Simulation summary

Crystal & Space group & Method & Result \\
\hline
trigonal Ge$_{3}$C & P3m1 & GGA-PBE & density of states within about 0.2 eV of the Fermi level 0.142 states/eV per atom \\
tetragonal Sr$_{3}$CrTaO$_{7}$ & I4mm & r²SCAN & net moment 0.00 μB/atom \\